First-principles data

Compound & Space group & Method & ΔE$_{f}$ [eV per atom] \\
\hline
SnVMoS6 & P3m1 & r2SCAN+rVV10 & -0.74 \\
Pd$_{5}$GaP (palladium gallium phosphide) & P4/mmm, tetragonal & DFT-r2SCAN & -0.59 \\
Ag$_{2}$HfCl$_{6}$ (silver hafnium chloride) & R$\bar{3}$, rhombohedral & rev-vdW-DF2 & -1.36 \\
TiTa$_{2}$RhAl$_{8}$ intermetallic & Pmm2, orthorhombic & DFT-PBEsol & -0.37 \\
Sc$_{3}$C$_{2}$ (scandium carbide) & P$\bar{3}$m1, trigonal & DFT-HSE06 & -0.61 \\
V$_{2}$B$_{2}$C & Cmcm, orthorhombic & DFT-PBE & -0.29 \\
CaSc2Ni & P4/mmm & BEEF-vdW & -0.13 \\
La$_{12}$Sn$_{3}$Al intermetallic & P4/mmm, tetragonal & PET-OMat-S (machine-learned potential) & -0.41 \\